{"compound": "PtNi₃Al₄", "space_group": "R3", "system": "-1% [0001] uniaxial strain", "method": "PET-OMAD-S (machine-learned potential)", "strain energy per atom [meV per atom]": 0.743, "uniaxial stress (tension positive) [GPa]": -1.858}